Computed values

[DFT (PBEsol)] K2PbSnAs2 (P3m1), (11-20) surface, 6.3 Å film: theoretical smallest direct gap = 0.623 eV
[r²SCAN+SOC] Hf3TaN4 (Pmm2, no. 25), Zr_Hf (site 2 of 3), site fraction 1/12: density of states within about 0.4 eV of the Fermi level = 0.310 states/eV per atom